Calculated properties

[r2SCAN+rVV10] Al1 Ca1 Ge1 H1(0001) surface (space group R3̄m): ionisation energy = 3.13 eV
[r2SCAN+rVV10] Re1 Rh1 Zr2(111) surface (space group Fm3̄m): specific surface energy = 2.72 J m-2